Computed values

According to rev-vdW-DF2//r²SCAN+rVV10, the reaction [C6H4N3]* + Hf(NMe2)4 → NMe2* + [C6H4N3]Hf(NMe2)3* (Hf(NMe2)4 = tetrakis(dimethylamido)hafnium) at a full inhibitor layer of benzotriazole (bound by benzotriazole + OH* → C6H4N3* + H2O; 4.2 per nm²) on amorphous HfO2 with 6.7 OH per 100 Å² of surface (supercell area of 1.19 nm²) (remark: not checked against measurements; from a constrained structure, not a true saddle; one patch of a glass that a learned potential made) has an ETS − E(separated reactants) of 1.69 eV and an Ea from the adsorbed state of 2.42 eV.
According to rev-vdW-DF2//r²SCAN+rVV10, the reaction CoCp(CO)2 → Co(C5H5)(CO)* + CO* (CoCp(CO)2 = dicarbonyl(cyclopentadienyl)cobalt) at a full inhibitor layer of aniline (bound by aniline → C6H6N* + ½ H2; 5.4 per nm²) on Cu (111), bare (supercell area of 1.48 nm²) (remark: not checked against measurements; a surface atom is drawn up, over an unknown barrier; from a constrained structure, not a true saddle) has an ETS − E(separated reactants) of 2.87 eV, an Ea from the adsorbed state of 3.23 eV and a transition-state energy difference between the inhibited and uninhibited surfaces (inhibited − uninhibited, each at its best site) of 3.47 eV.
At the r²SCAN+rVV10 level, the reaction CCTBA → Co2(CO)6* + C6H10* (CCTBA = dicobalt hexacarbonyl tert-butylacetylene) at a full inhibitor layer of aniline (bound by aniline → C6H6N* + ½ H2; 4.5 per nm²), less one molecule per cell, on bare TiN(100) (1.78 nm² cell) (remark: not checked against measurements; from a constrained structure, not a true saddle; its electronic state is in doubt; the inhibitors move aside, over an unknown barrier) shows an ETS − E(separated reactants) of 4.29 eV and an Ea from the adsorbed state of 5.15 eV.
According to optB88-vdW//r²SCAN+rVV10, the reaction [C4H9S]* + MoO2Cl2 → Cl* + [C4H9S]MoO2Cl at a full inhibitor layer of butanethiol (bound by BuSH → C4H9S* + ½ H2; 6.1 per nm²), less one molecule per cell, on W (110), bare (supercell area of 1.48 nm²) (remark: not checked against measurements; the reference layer relaxed to a lower form; the top may be a constrained point on the way into the layer) has an ETS − E(separated reactants) of -0.42 eV.
According to rev-vdW-DF2//r²SCAN+rVV10, the reaction [C5H14NSi]* + CoCp2 → C5H5* + [C5H14NSi]Co(C5H5)* (CoCp2 = bis(cyclopentadienyl)cobalt) at a full inhibitor layer of (dimethylamino)trimethylsilane (bound by SiMe3(NMe2) → SiC5H14N* + ½ H2; 1.9 per nm²) on Ru (0001), bare (supercell area of 1.57 nm²) (remark: not checked against measurements; from a constrained structure, not a true saddle; its electronic state is in doubt) has an ETS − E(separated reactants) of 3.63 eV and an Ea from the adsorbed state of 4.20 eV.